Computed values

Task: estimate the r2SCAN+rVV10 result for antimony replacing scandium in ScGeBiTe4 (space group R3m) (1 in 4).
Answer: lattice constant a 4.261 Å, lattice constant c 41.73 Å, mean distance from the doped site to its 6 nearest neighbours 3.086 Å and change in volume per atom 1.876 %